When Cd₄CuAg [C2/m] is calculated with HISS, the density of states within about 0.2 eV of the Fermi level is 0.186 states/eV per atom.
When VZrHfS₆ [P312] is calculated with PBEsol+SOC, the magnetic moment is 0.11 μB per atom.
We ran r2SCAN+rVV10 on BiInTa₆ [Pm-3] and found that its theoretical band gap is 0.00 eV.
We ran vdW-DF on CaTi2O4-type Fe₃O₄ (remark: not the ground state) and found that its theoretical band gap is 0.00 eV.
When Si4CSn3 [Pmm2] (+2% biaxial strain in the (001) plane, other dimensions held) is calculated with HSE, the theoretical band gap is 0.00 eV.
When Zn₁₂ScHfY₂ [P-6m2] is calculated with r²SCAN, the reflectance at 589 nm is 62.08 %, the refractive index at 589 nm is 1.973, the extinction coefficient at 589 nm is 3.460, the refractive index at 193 nm is 1.236 and the extinction coefficient at 193 nm is 2.352.
When CrAs2 [Pnn2] is calculated with HSE, the largest spin moment on one atom is 2.994 μB.
When Mn₄YLaSi₄ [Cmmm] is calculated with r²SCAN, the formation energy is -0.57 eV per atom.
We ran MACE-MPA-0 (machine-learned potential) on Al₆Pt₃Ni₂Co [Pm] and found that its shear modulus (Hill average) is 49.34 GPa, its Young's modulus (Hill average) is 136.0 GPa, its Poisson's ratio (Hill average) is 0.378, its longitudinal speed of sound in a polycrystal is 5.120 km/s, its transverse speed of sound in a polycrystal is 2.268 km/s and its elastic Debye temperature is 321.4 K.
When HgCd₂BeMg₂S₆ [Pm] is calculated with GGA-PBEsol, the electron effective mass is 0.19 electron masses.
When Fe7Ni2 [P-31m] is calculated with MACE-MPA-0 (machine-learned potential), the formation energy is 0.07 eV per atom.
When L21 AlNi₂Cr is calculated with HSE, the magnetic moment is 1.26 μB per atom.
We ran LAK on Mo₃Ti₅ [P4/mmm] (-0.75% uniaxial strain along [001]) and found that its density of states within about 0.2 eV of the Fermi level is 1.475 states/eV per atom.
When Ir₃Co₁₃ [P4/mmm] is calculated with SevenNet-l3i5 (machine-learned potential), the formation energy is 0.10 eV per atom.
We ran PET-OMat-S (machine-learned potential) on AlHf₂Si₂ [Immm] and found that its volume is 16.9 Å³ per atom.
We ran HSE06+D3 on C₆H₁₀Cl₄N₄Pt [P-1] (at 3 GPa) and found that its longest distance from Pt to its first shell of neighbours is 2.289 Å and its change in volume is -14.54 %.